near-interfacial B_i defect in a SiO2/Si3N4 stack, 1.1 Å into the amorphous Si3N4 from interface 2, bonded to 1 N + 2 O at charge +3, bonded to 1 N + 1 O + 1 Si at charge -1; DFT-HSE06 (remark: one site in one model; a metastable level; includes a wider rearrangement of the stack; its rebonding leaves an atom further out short of a bond; the defect moves or rebonds away from this site; this method missed its lab check); transition level above valence band of amorphous Si3N4 (+3/+2): 1.82 eV; transition level below conduction band of amorphous Si3N4 (+3/+2): 2.63 eV; transition level above valence band of amorphous SiO2 (+3/+2): 4.15 eV; transition level below conduction band of amorphous SiO2 (+3/+2): 3.32 eV